| formula | space group | functional | result |
|---|---|---|---|
| cubic EuH6SrTc | F-43m, no. 216 | r2SCAN | electron density-of-states effective mass 8.7 m_e; NC (300 K) 6.4e+20 cm^-3; splitting between the lowest CB and the next like-spin CB 1.73 eV; energy distance to the bottom of the conduction band of opposite spin 1.75 eV; hole effective mass mp* 15 m_e; mdh* 16 m_e |
| KCa2AtO6 | R3 | r2SCAN | electron density-of-states effective mass 1.0 m_e; NC (300 K) 2.6e+19 cm^-3; E_CB2 − E_CB1 4.59 eV; hole effective mass mp* 13 m_e; mdh* 8.7 m_e; Nv at 300 K 6.4e+20 cm^-3 |
| LaIClF | R3m | r2SCAN+rVV10 | electron density-of-states effective mass 16 m_e; NC (300 K) 1.7e+21 cm^-3; E_CB2 − E_CB1 0.04 eV; hole effective mass mp* 1.5 m_e; mdh* 3.5 m_e; Nv at 300 K 1.7e+20 cm^-3 |
| monoclinic AtAuK2 | P21/m, no. 11 | r2SCAN+rVV10 | electron density-of-states effective mass 2.3 m_e; NC (300 K) 8.6e+19 cm^-3; E_CB2 − E_CB1 0.74 eV; hole effective mass mp* 1.6 m_e; mdh* 2.8 m_e; Nv at 300 K 1.2e+20 cm^-3 |
| trigonal AsCl2Ir | P3m1, no. 156 | r2SCAN+rVV10 | electron density-of-states effective mass 1.0 m_e; NC (300 K) 2.6e+19 cm^-3; E_CB2 − E_CB1 1.10 eV; hole effective mass mp* 2.0 m_e; mdh* 8.7 m_e; Nv at 300 K 6.4e+20 cm^-3 |
| Na14Mn2O9 | P-3 | r2SCAN+U | electron density-of-states effective mass 0.21 m_e; NC (300 K) 2.4e+18 cm^-3; splitting between the lowest CB and the next like-spin CB 1.99 eV; energy distance to the bottom of the conduction band of opposite spin 0.25 eV; hole effective mass mp* 39 m_e; mdh* 22 m_e |
| monoclinic AsBa4I2P | P2/m, no. 10 | r2SCAN+rVV10 | electron density-of-states effective mass 1.1 m_e; NC (300 K) 2.8e+19 cm^-3; E_CB2 − E_CB1 0.00 eV; hole effective mass mp* 4.3 m_e; mdh* 5.3 m_e; Nv at 300 K 3.1e+20 cm^-3 |
| monoclinic cesium titanium trichloride (CsTiCl3) | C2/m, no. 12 | r2SCAN+U+rVV10 | electron density-of-states effective mass 6.9 m_e; NC (300 K) 4.6e+20 cm^-3; splitting between the lowest CB and the next like-spin CB 0.00 eV; hole effective mass mp* 28 m_e; mdh* 10 m_e; Nv at 300 K 8.5e+20 cm^-3 |